FeCuB2 in No. 44
functional: HSE06 hybrid DFT
remark: doubtful: a missing or small moment may come from starting with too little spin, or none
volume per atom: 9 A^3/atom

Sc3Pt2Al in No. 71
functional: r2SCAN meta-GGA
a-axis lattice constant: 3.601 angstrom
unit-cell edge length b: 4.355 angstrom
lattice parameter c: 14.48 angstrom
crystallographic density Dx: 8.075 g/cc
mean NN distance: 2.709 angstrom
smallest first-neighbour distance of aluminum: 2.825 angstrom

ordered Hf0.2Ti0.8S2 in No. 12, +1.6% biaxial strain in the (001) plane
functional: r2SCAN+rVV10
frequency of the lowest Γ-point optical mode (negative values denote imaginary frequencies): 36.77 cm^-1

MoW3Ir2Cu2 in No. 21
functional: r2SCAN+SOC
volume per atom: 14 A^3/atom

KCdP in No. 194
functional: r2SCAN50
calculated minimum direct band gap: 3.276 eV

Sc3Sn in No. 194
functional: DFT (PBEsol)
volume per atom: 22 A^3/atom

Sc4P3Se in Pm-3m
functional: DFT (PBEsol)
N(E) within ~0.2 eV of EF: 0.206 states/eV per atom
Hill shear modulus: 67.76 GPa
Young's modulus (Voigt–Reuss–Hill average): 166.8 GPa
C11: 238.4 GPa
C12: 35.89 GPa
C44: 51.52 GPa

IrAl5 in No. 47
functional: mBEEF
volume per atom: 15 A^3/atom

Na2PbGeCl6 in No. 146
functional: r2SCAN meta-GGA
heat of formation: -1.5 eV/atom

LaRuIrGa2 in No. 119
functional: DFT (PBEsol)
volume per atom: 18 A^3/atom

MgAu3 in No. 139
functional: r2SCAN meta-GGA
ρ0λ within the basal plane: 10.04 10⁻¹⁶ Ω m²
ρλ product along [001]: 8.609 10⁻¹⁶ Ω m²

B5N2P2As in No. 160
functional: HSE06 hybrid DFT
volume per atom: 10 A^3/atom

Zn2Hg4Se5Te in No. 156
functional: r2SCAN meta-GGA
remark: without LO-TO splitting
ω_max(Γ): 216 cm^-1

Sc3SeS2 in No. 63
functional: r2SCAN meta-GGA
calculated bandgap energy: 0.0 eV

SnHf2SiO8 in Cmmm
functional: r2SCAN meta-GGA
crystallographic density Dx: 7.865 g/cc
mean NN distance: 1.910 angstrom
a-axis lattice constant: 6.556 angstrom
unit-cell edge length b: 6.600 angstrom
lattice parameter c: 6.165 angstrom
average nearest-neighbor distance at the 6-coordinate Hf site: 2.064 angstrom

Cs2Pb2BrCl5 in No. 8
functional: PET-MAD-S 1.6 (machine-learned potential)
heat of formation: -1.8 eV/atom